| Crystal | System | Functional | Remark | Result |
|---|---|---|---|---|
| F_i in a-In-Zn-O (In:Zn = 5:1) | at a site where it rests at charge -1 as a fluoride ion, with F bonded to In at 2.29 Å, Zn at 2.30 Å, In at 2.35 Å, In at 2.65 Å, Fermi level at the conduction band minimum, against ½F2 | HSE06 (relaxed in HSE06) | a learned potential made the glass; not checked against measurements; one site in one model | E_f (q = -1) -2.98 eV |
| interstitial C near the interface of SiO2 on 4H-SiC(11-20) | 2.2 Å into the amorphous SiO2 from interface 1, bonded to 1 O + 1 Si at charge +2, bonded to 1 O + 2 Si at charge -2, Fermi level at the VBM of 4H-SiC, against graphite | HSE06 | one site in one model; includes a wider rearrangement of the stack; not converged with the cell's size; not checked against measurements | E_f (q = -2) 11.87 eV |
| Mo(110) with adsorbed Al(CH3)Cl | - | RPBE//rev-vdW-DF2 | the same calculation in rev-vdW-DF2 missed its lab check; a pose with a barely broken bond is lower; some starts fell apart, so it may be short-lived | ΔE_form (ref. Al(s), CH4(g), HCl(g), H2(g)) -1.13 eV |
| BH2 on F-precovered Ir(111) (13.6 F/nm²) | A = 1.03 nm² | RPBE//rev-vdW-DF2 | the same calculation in rev-vdW-DF2 missed its lab check on clean surfaces | formation energy referenced to gas-phase BH3 and H2 0.09 eV; ΔE_ads relative to the clean surface (positive = weaker adsorption) 1.84 eV |
| ring-C6 adsorbed on Si-terminated tetragonal MoSi2(112) | ring-C6: a ring of bare carbon atoms | optB88-vdW//rev-vdW-DF2 | the same calculation in rev-vdW-DF2 missed its lab check; a pose that displaces a surface atom is lower | formation energy referenced to gas-phase CH4 and H2 11.93 eV |
| molecular O2 interstitial defect in a-InGaZnO4 | cavity-adjacent position occupied in the 0 charge state by spin-triplet O2, both O atoms uncoordinated by metal, εF at the CBM, chemical potential taken from O2 gas | HSE06 | a learned potential made the glass; not checked against measurements, and a related check on crystals missed; without dispersion; one site in one model; includes a lasting rearrangement of the glass | E_f (q = -1) -0.13 eV; E_f (q = -2) -0.52 eV |
| CH2CH(ads) on RuAl(100) with Al termination | - | r2SCAN+rVV10//rev-vdW-DF2 | the same calculation in rev-vdW-DF2 missed its lab check | formation energy referenced to gas-phase CH4 and H2 2.54 eV |
| interstitial O in amorphous In-Ga-Zn oxide (In:Ga:Zn = 5:1:6) | at a site where it rests at charge 0 as a peroxide ion, with O bonded to In at 2.20 Å, In at 2.28 Å, In at 2.55 Å, and O bonded to In at 2.23 Å, In at 2.28 Å, Zn at 2.40 Å, Fermi level at the conduction band minimum, against ½O2 | DD-PBE0 | a learned potential made the glass; not checked against measurements, and a related check on crystals missed; one site in one model | E_f (q = 0) 0.77 eV |
| H_i in a-In-Zn-O (In:Zn = 1:3) | mean over 4 sites with 1 In + 2 Zn around the site, Fermi level at the conduction band minimum, against ½H2 | HSE06 | a learned potential made the glass; not checked against measurements; some of its traps are shallow in r2SCAN, and may ionise in a larger cell | defect formation energy ΔEf(q = -1) with q = -1 limited to hydride geometries 1.24 eV |
| cyclic C(CH3)N(CH3)SiHN(CH3) adsorbed on the Co(0001) surface | - | optB88-vdW//rev-vdW-DF2 | the same calculation in rev-vdW-DF2 missed its lab check | E_form using CH4, NH3, SiH4 and H2 gases as references 2.23 eV |
| interstitial H in amorphous In-Ga oxide (In:Ga = 1:2) | mean over sites, Fermi level at the conduction band minimum, against ½H2 | r2SCAN | a learned potential made the glass; not checked against measurements | E_f (q = +1) -0.69 eV; defect formation energy ΔEf(q = -1) with q = -1 limited to hydride geometries 1.13 eV |
| H* on Si-precovered, Ni/Si-terminated NiSi(111) (13.0 Si*/nm²) | A = 1.54 nm² | r2SCAN+rVV10//rev-vdW-DF2 | the same calculation in rev-vdW-DF2 missed its lab check on clean surfaces; the search may have missed a lower arrangement of the layer | formation energy E_f with respect to gaseous H2 -0.69 eV |
| Al(acac)(CH3) adsorbed on Al-terminated θ-CuAl2(001) precovered with 10.9 O per nm² | 1.46 nm² cell, acac: acetylacetonate | optB88-vdW//rev-vdW-DF2 | the same calculation in rev-vdW-DF2 missed its lab check on clean surfaces; the surface itself rearranges; the layer rearranges into a lower form than its reference; the layer has a lower arrangement that the search missed; may include a further rebuilding of the surface | ΔE_form (ref. Al(s), CH4(g), H2O(g), H2(g)) 1.88 eV |
| Ru(0001) with adsorbed CCHCHCHC | - | rev-vdW-DF2 | this method missed its lab check | formation energy referenced to gas-phase CH4 and H2 3.79 eV |
| an O vacancy near the interface of Al2O3 on 4H-SiC(0001) | 1.8 Å into the amorphous Al2O3 from interface 2, the C face, (000-1), of 4H-SiC against Al2O3, at a site bonded to 3 Al, Fermi level at the VBM of 4H-SiC, against O2 molecules | r2SCAN | one site in one model; includes a wider rearrangement of the stack; not converged with the cell's size; a lower structure may be missing; not checked against measurements | E_f (q = +2) 5.27 eV |
| interstitial O in amorphous In-Ga-Zn-O with an In:Ga:Zn atomic ratio of 2:1:3 | at a site where it rests at charge 0 as a peroxide ion, with O bonded to Zn at 2.01 Å, Zn at 2.01 Å, Zn at 2.05 Å, and O bonded to Zn at 1.92 Å, In at 2.20 Å, Fermi level at the conduction band minimum, against ½O2 | DD-PBE0 | a learned potential made the glass; not checked against measurements, and a related check on crystals missed; one site in one model | E_f (q = 0) 0.75 eV; E_f (q = -2) -1.65 eV |
| CH2C(CH2)C(CH2)CH2 adsorbed on Ru/Si-terminated CsCl-type RuSi(110) | - | optB88-vdW//rev-vdW-DF2 | the same calculation in rev-vdW-DF2 missed its lab check | formation energy referenced to gas-phase CH4 and H2 5.85 eV |
| O2 molecule at an interstitial site in amorphous InGaZnO with an In:Ga:Zn ratio of 1:2:1 | EF at the conduction band minimum, O2 gas reservoir, average for sites adjoining voids | DD-PBE0 | a learned potential made the glass; not checked against measurements, and a related check on crystals missed; without dispersion | E_f (q = 0) 0.89 eV; E_f (q = -1) -0.38 eV; E_f (q = -2) -1.34 eV |
| interstitial Cl in amorphous In-Ga-Zn-O with an In:Ga:Zn atomic ratio of 3:2:1 | position occupied in the -1 charge state by chloride, with bond distances of 2.33 Å (Ga–Cl) and 2.79 Å (In–Cl), εF at the CBM, Cl chemical potential taken from ½Cl2 | HISS | a learned potential made the glass; not checked against measurements; one site in one model | E_f (q = -1) -1.76 eV |
| O vacancy close to the SiO2/GaN interface for the two polar orientations of GaN | GaN(000-1)/a-SiO2, N face, interface 2, 4.8 Å into a-SiO2, site coordinated by 2 Si, Fermi energy at the GaN valence-band edge, vs. O2 molecules | r2SCAN | one site in one model; not checked against measurements | E_f (q = +1) 5.14 eV; E_f (q = 0) 5.56 eV |
| CHC adsorbed on Si-terminated ZrSi2(021) (axes c < a < b) | - | r2SCAN+rVV10//rev-vdW-DF2 | the same calculation in rev-vdW-DF2 missed its lab check | formation energy referenced to gas-phase CH4 and H2 3.03 eV |
| N on O's site in amorphous In2O3 | at an O site originally bonded to In at 2.12 Å, In at 2.15 Å, In at 2.17 Å, In at 2.47 Å, Fermi level at the conduction band minimum, against ½N2 and ½O2 | r2SCAN | a learned potential made the glass; not checked against measurements, and a related check on crystals missed; one site in one model; includes a lasting rearrangement of the glass | E_f (q = +1) 4.43 eV |
| CH2NH2 bound to the Si-terminated (210) face of TiSi (unit cell with b < c < a) | - | rev-vdW-DF2 | this method missed its lab check | E_f [CH4(g)/NH3(g)/H2(g) reference] 0.50 eV |
| TaNBr4_ad on N-term. ε-TaN(10-11) | - | rev-vdW-DF2 | this method missed its lab check; some starts fell apart, so it may be short-lived | ΔE_form (ref. Ta(s), HBr(g), NH3(g), H2(g)) -8.76 eV |
| F_O defect in a-In-Zn-O (In/Zn = 1/5) | O site, originally CN = 4 with r(O–Zn) = 2.00, 2.11 Å and r(O–In) = 2.15, 2.21 Å, EC − EF = 0, w.r.t. ½F2 and ½O2 | DD-PBE0 | a learned potential made the glass; not checked against measurements; one site in one model | E_f (q = +1) -1.22 eV; E_f (q = -1) -0.23 eV |
| V_O defect in the interface region of a-HfO2 on a-InGaZn4O7 | a-InGaZn4O7 side, 5.1 Å from interface 2, local coordination 2 Ga + 2 Zn, Fermi level at the valence band maximum of a-InGaZn4O7, O2 molecule reference | r2SCAN | one site in one model; not checked against measurements | E_f (q = 0) 4.34 eV |
| adsorbed Hf(HBr)(NH2)Br on Hf/N-terminated HfN(100) | - | RPBE//rev-vdW-DF2 | the same calculation in rev-vdW-DF2 missed its lab check; the program warned about an electronic state | ΔE_form (ref. Hf(s), HBr(g), NH3(g), H2(g)) -2.50 eV |
| substitutional hydrogen on an oxygen site, H_O, in amorphous indium gallium zinc oxide (In:Ga:Zn = 2:1:2) | site-averaged, EF at the CBM, relative to ½O2 and ½H2 | DD-PBE0 | a learned potential made the glass; not checked against measurements | E_f (q = +1) 3.30 eV |
| cyclo[CH2CH2CH2CH2CH] adsorbed on Al-terminated γ-TiAl(110) | - | optB88-vdW//rev-vdW-DF2 | the same calculation in rev-vdW-DF2 missed its lab check | formation energy referenced to gas-phase CH4 and H2 3.76 eV |
| O-site F dopant in a-Ga2O3 | at an O site with original Ga–O bond lengths of 1.86, 1.86 and 1.91 Å, EF at the CBM, referenced to ½F2 and ½O2 | HISS | a learned potential made the glass; not checked against measurements; one site in one model; includes a lasting rearrangement of the glass | E_f (q = -1) -0.17 eV |
| interstitial F in amorphous In-Ga-Zn-O with an In:Ga:Zn atomic ratio of 2:2:1 | site where it relaxes to a fluoride ion in charge state -1, d(F–In) = 2.19, 2.21 Å, d(F–Ga) = 2.21 Å, EF = E_CBM, μ_F = ½E(F2) | HISS | a learned potential made the glass; not checked against measurements; one site in one model | E_f (q = -1) -3.66 eV |
| O2 molecule at an interstitial site in amorphous InGaZnO with an In:Ga:Zn ratio of 3:1:1 | EF at the conduction band minimum, O2 gas reservoir, average for sites adjoining voids | HSE06 (relaxed in HSE06) | a learned potential made the glass; not checked against measurements, and a related check on crystals missed; without dispersion | E_f (q = 0) 0.95 eV; E_f (q = -1) 0.60 eV; E_f (q = -2) 0.49 eV |